When Tl4BaS3 (R-3m) is calculated with r²SCAN+rVV10, the computed min. direct gap is 1.17 eV. When CHg2NS (C2/m, #12) is calculated with hybrid DFT (HSE06), the computed min. direct gap is 1.70 eV. When Cd2WO4F2 (Fmm2) is calculated with r²SCAN+rVV10, the computed min. direct gap is 2.38 eV. When CuH2K (C2/c, #15) is calculated with hybrid DFT (HSE06), the computed min. direct gap is 2.75 eV. We ran hybrid DFT (HSE06) on NaAlGeO4 (I-4) and found that its computed min. direct gap is 6.16 eV. When GePb7S8 (P213, #198) is calculated with hybrid DFT (HSE06), the computed min. direct gap is 1.66 eV. We ran r²SCAN+rVV10 on HI (P-421c, #114) and found that its computed min. direct gap is 4.10 eV. We ran hybrid DFT (HSE06) on alpha-LiNbO6W and found that its computed min. direct gap is 3.96 eV and its bandgap calculated with spin–orbit coupling (SOC) is 3.87 eV. We ran hybrid DFT (HSE06) on As2OSr4 (I4/mmm, #139) and found that its computed min. direct gap is 1.91 eV. When S4ScTa (P2/c, #13) is calculated with hybrid DFT (HSE06), the computed min. direct gap is 1.73 eV. When LiSc(CN2)2 (C2/m) is calculated with hybrid DFT (HSE06), the computed min. direct gap is 4.18 eV, the ρ is 2.40 g cm⁻³ and the energy above the lowest-energy combination of other phases is 10 meV/atom. We ran hybrid DFT (HSE06) on monoclinic LiYO2 (P21/c) and found that its computed min. direct gap is 5.86 eV.